crystal & symmetry & method & remark & result \\
\hline
tetragonal ordered Sn0.5Si0.5S2 & No. 82 & LDA & - & elastic constant C13 27.51 GPa; elastic constant C33 45.57 GPa; elastic constant C44 26.92 GPa; Poisson's ratio (Hill average) 0.257; longitudinal speed of sound in a polycrystal 3.587 km/s; transverse speed of sound in a polycrystal 2.050 km/s \\
trigonal ScIn2N3 & No. 164 & SOGGA & - & elastic constant C13 104.1 GPa; elastic constant C33 357.5 GPa; elastic constant C44 95.14 GPa; Poisson's ratio (Hill average) 0.257; longitudinal speed of sound in a polycrystal 6.864 km/s; transverse speed of sound in a polycrystal 3.926 km/s \\
tetragonal TiNbMoZn & No. 99 & HSE & - & elastic constant C13 105.2 GPa; elastic constant C33 221.2 GPa; elastic constant C44 21.63 GPa; Poisson's ratio (Hill average) 0.392; longitudinal speed of sound in a polycrystal 5.167 km/s; transverse speed of sound in a polycrystal 2.175 km/s \\
trigonal Sc2O2Se & No. 164 & GGA-PBEsol & - & elastic constant C13 88.77 GPa; elastic constant C33 239.0 GPa; elastic constant C44 89.99 GPa; Poisson's ratio (Hill average) 0.269; longitudinal speed of sound in a polycrystal 7.056 km/s; transverse speed of sound in a polycrystal 3.968 km/s \\
tetragonal YPt2Pd & No. 123 & HSE & - & elastic constant C13 127.8 GPa; elastic constant C33 237.8 GPa; elastic constant C44 86.03 GPa; Poisson's ratio (Hill average) 0.307; longitudinal speed of sound in a polycrystal 4.305 km/s; transverse speed of sound in a polycrystal 2.270 km/s \\
hexagonal AgCuNi2O4 & No. 187 & GGA-PBEsol & - & elastic constant C13 136.3 GPa; elastic constant C33 442.3 GPa; elastic constant C44 21.97 GPa; largest spin moment on one atom 0.705 μB; Poisson's ratio (Hill average) 0.395; longitudinal speed of sound in a polycrystal 5.721 km/s \\
KMgAgTe2 & I-4m2 & GGA-PBEsol & - & elastic constant C13 12.28 GPa; elastic constant C33 41.34 GPa; elastic constant C44 4.29 GPa; Poisson's ratio (Hill average) 0.339; longitudinal speed of sound in a polycrystal 2.734 km/s; transverse speed of sound in a polycrystal 1.349 km/s \\
tetragonal BaMn2PAs & No. 107 & HSE & doubtful: it relaxed to a cell whose proportions differ from the given one's by over 8% & elastic constant C13 24.44 GPa; elastic constant C33 63.61 GPa; elastic constant C44 13.29 GPa; largest spin moment on one atom 4.492 μB; Poisson's ratio (Hill average) 0.280; longitudinal speed of sound in a polycrystal 3.985 km/s \\